First-principles data

At the LAK on r2SCAN geometries level, the metal with the most spin at an O vacancy holding one H (charge 0; with one electron trapped on metals) in In-Ga-Zn oxide (amorphous, 1:3:6 metal atomic ratio) (remark: not checked against measurements; a learned potential made the glass; the isotropic part lacks core polarization; such forms are almost never the stable ones; most sites may ionize in a larger cell) shows an isotropic hyperfine coupling constant of ¹¹⁵In, mean over 4 sites where the atom is In of 5531 MHz, a Fermi-contact term of the ¹¹⁵In hyperfine interaction (lowest value among 4 sites where that atom is In) of 4256 MHz, an isotropic part of the ¹¹⁵In hyperfine tensor (highest across 4 sites where the atom concerned is In) of 6799 MHz, a ¹¹⁵In isotropic hyperfine constant a_iso, 1σ over 4 sites where that metal is In of 1137 MHz, a mean signed A_iso of ⁶⁷Zn over 8 sites where that is Zn of 339 MHz and a lowest ⁶⁷Zn Fermi-contact hyperfine coupling across 8 sites where that is Zn of 246 MHz.

According to HSE06 on r2SCAN geometries, an In atom (neighbours O at 2.07, 2.11 and 2.12 Å; nearest metal Ga at 2.96 Å; 1.72 Å from the defect) with the most spin in its sphere at an O vacancy with one H 4.1 Å away (charge 0; as H on metal; the missing O was bonded to 1 In and 2 Ga; the metals nearest to the vacant site are In at 1.7 Å, Ga at 2.3 Å, Zn at 2.3 Å, Zn at 3.8 Å and Ga at 3.8 Å) in amorphous InGaZnO4 of low density (4.75 g/cm³) (remark: not checked against measurements; a learned potential made the glass; this method's Ga and In couplings were 30 to 70% too small in two measured radicals; the isotropic part lacks core polarization; this form is never the stable one in HSE06) has an isotropic part of the ¹¹⁵In hyperfine tensor of 5619 MHz, a smallest-magnitude principal value of the ¹¹⁵In hyperfine tensor of 5515 MHz, a principal value of A(¹¹⁵In) with the second-largest magnitude of 5519 MHz and a principal ¹¹⁵In hyperfine coupling constant of greatest magnitude of 5822 MHz.

According to r²SCAN, an In atom (neighbours O at 2.03, 2.06, 2.16, 2.22 and 2.25 Å; nearest metal Ga at 3.04 Å; 7.1 Å from the defect) at an O vacancy holding one H (charge 0; as H on metal; the missing O was bonded to 2 In and 2 Ga; nearest metals Ga at 1.7 Å, Ga at 2.3 Å, In at 2.4 Å, In at 2.6 Å and Ga at 3.6 Å) in amorphous In-Ga oxide (In:Ga = 1:2) (remark: not checked against measurements; a learned potential made the glass; it may ionize in a larger cell; this method's Ga and In couplings were 30 to 70% too small in two measured radicals; the isotropic part lacks core polarization; this form is never the stable one in HSE06) has an isotropic part of the ¹¹⁵In hyperfine tensor of 175 MHz, a smallest-magnitude principal value of the ¹¹⁵In hyperfine tensor of 169 MHz, a principal value of A(¹¹⁵In) with the second-largest magnitude of 170 MHz and a principal ¹¹⁵In hyperfine coupling constant of greatest magnitude of 187 MHz.

At the r²SCAN level, an In atom (neighbours O at 2.08, 2.18, 2.21, 2.28 and 2.31 Å; H at 2.02 Å; nearest metal Zn at 2.96 Å; 2.02 Å from the defect) at an O vacancy with one H 2.0 Å away (charge 0; as H on metal; the missing O was bonded to 2 In and 2 Zn; the metals nearest to the vacant site are In at 2.1 Å, In at 2.2 Å, Zn at 2.2 Å, Zn at 2.4 Å and Zn at 3.4 Å) in amorphous In-Ga-Zn oxide (In:Ga:Zn = 2:1:1) (remark: not checked against measurements; a learned potential made the glass; it may ionize in a larger cell; this method's Ga and In couplings were 30 to 70% too small in two measured radicals; the isotropic part lacks core polarization; this form is never the stable one in HSE06) shows an isotropic part of the ¹¹⁵In hyperfine tensor of 244 MHz, a smallest-magnitude principal value of the ¹¹⁵In hyperfine tensor of 234 MHz, a principal value of A(¹¹⁵In) with the second-largest magnitude of 234 MHz and a principal ¹¹⁵In hyperfine coupling constant of greatest magnitude of 262 MHz.